PBEsol at r²SCAN's lattice gives a defect pair of nitrogen on the oxygen site and a copper interstitial in alpha-alumina (R-3c, no. 167) (defect charge 0, C1 point symmetry) a mean distance from N to 2 Al neighbours (for the defect's N) of 1.869 Å.